Simulation summary

## stibnite Sb2S3 in Pnma
r2SCAN+rVV10 results
modulus of rigidity: 17 GPa
Young's modulus: 42 GPa

## SnMoN in #147
r2SCAN+rVV10 results
volume per atom: 19 A^3/atom

## Zn3AlCrN4 in #14
r2SCAN+rVV10 results
theoretical density: 5.75 g/cm^3
energy above the lowest-energy combination of other phases: 83 meV per atom
cohesion energy: 4.07 eV per atom

## NiInC in P42/mmc
r2SCAN results
formation enthalpy: 0.7 eV per atom

## Sr2CoPdO4 in #7
r2SCAN+U results
formation enthalpy: -2.1 eV per atom

## In2Ta2O5 in #63
r2SCAN results
volume per atom: 17 A^3/atom

## NaFePd6 in #225
r2SCAN results
maximum atomic magnetic moment μ_max: 3.54 μB
magnetic polarization J: 0.50 T
abs((N_↑ − N_↓)/(N_↑ + N_↓)) at E_F: 39 %
magnetic energy difference ΔE = E_other − E_FM (lowest-energy other order): 86 meV per magnetic atom

## Cs2NiAs2 in #14
r2SCAN results
net magnetization: 0.1 μB/atom

## (116) Ge surface in #122
r2SCAN results
remark: may be polar
surface energy: 0.8 J m⁻²
experiment: Ge (Fd-3m): surface energy = 1.06 J/m² ({111} implied)

## RhSCl in #156
r2SCAN results
net magnetization: 0.0 μB/atom

## Sr3CoFeO5 in #8
r2SCAN+U results
maximum atomic magnetic moment μ_max: 3.37 μB
magnetic polarization J: 0.00 T
magnetic energy difference ΔE = E_other − E_FM (lowest-energy other order): -103 meV per magnetic atom

## Pd2TiO4 in #10
HSEsol results
volume per atom: 11 A^3/atom

## Y3MnO6 in R-3
r2SCAN+U results
theoretical density: 5.04 g/cm^3
energy above the lowest-energy combination of other phases: 52 meV per atom

## BiRuO4 in #33
r2SCAN+rVV10 results
net magnetization: 0.0 μB/atom

## BaHfSe3 in #62
an optimally tuned hybrid with spin-orbit coupling results
computed band gap: 1.4 eV

## Y2ZrGeTe6 in #5
r2SCAN+rVV10 results
theoretical density: 5.58 g/cm^3
energy above the lowest-energy combination of other phases: 63 meV per atom
cohesion energy: 4.49 eV per atom

## (H3O)FeO(AsF6)2 in #62
the RPA on the spins' coupling (on r2SCAN+U's orbitals) results
energy of antiparallel relative to parallel spins in the random phase approximation: -229 meV per magnetic atom
RPA cation–anion–cation exchange constant: -114.4 meV

## InGaSe3 in #169
r2SCAN+rVV10 results
computed band gap: 1.9 eV

## Fe5Sn in #65, double counting: fixed, bands: pbesol, kelvin: 600
PBEsol+DMFT at 600 K with a fixed double counting results
share of the density of states projected onto magnetic ions at the poorer gap edge in dynamical mean-field theory (0 if there is no gap or a wide band sets it): 0.00 %
DMFT lasting moment m averaged over the Fe sites: 1.94 μB

## spinel Sn2SiN4
r2SCAN+rVV10 results
formation enthalpy: -0.2 eV per atom

## Au2Ga2SiO4 in #1
r2SCAN results
theoretical density: 8.12 g/cm^3
energy above the lowest-energy combination of other phases: 61 meV per atom
cohesion energy: 4.93 eV per atom
density of states at the Fermi energy: 0.08 per eV per atom

## YNiRuIrPdZn in #6
r2SCAN results
theoretical density: 10.28 g/cm^3
energy above the lowest-energy combination of other phases: 209 meV per atom
cohesion energy: 4.96 eV per atom
density of states at the Fermi energy: 0.71 per eV per atom

## NaMoRe2O6 in P-1
r2SCAN results
volume per atom: 12 A^3/atom

## Ta2O3 in #148
r2SCAN+rVV10 results
modulus of rigidity: 76 GPa
Young's modulus: 199 GPa

## Cs2Fe2HfO3(PO4)2 in R32
r2SCAN+U results
theoretical density: 4.45 g/cm^3
energy above the lowest-energy combination of other phases: 46 meV per atom

## Co3Ru4Al in #229
r2SCAN results
maximum atomic magnetic moment μ_max: 2.29 μB
magnetic polarization J: 1.24 T
abs((N_↑ − N_↓)/(N_↑ + N_↓)) at E_F: 18 %
magnetic energy difference ΔE = E_other − E_FM (lowest-energy other order): 33 meV per magnetic atom

## Ta2MoO7 in #123
r2SCAN+U+rVV10 results
formation enthalpy: -2.6 eV per atom

## BaRe4O12 in #229
r2SCAN results
theoretical density: 8.00 g/cm^3
energy above the lowest-energy combination of other phases: 87 meV per atom
cohesion energy: 5.82 eV per atom
density of states at the Fermi energy: 0.23 per eV per atom

## BC3N in #160
r2SCAN results
theoretical density: 3.50 g/cm^3
energy above the lowest-energy combination of other phases: 199 meV per atom
cohesion energy: 7.12 eV per atom

## Cu2ZnAs2 in C2
r2SCAN+rVV10 results
volume per atom: 18 A^3/atom

## (101) Cr2Te2S surface in #60
r2SCAN+rVV10 results
surface energy: 0.7 J m⁻²

## V3WFe8Ga4 in #221
r2SCAN results
bulk modulus K: 165 GPa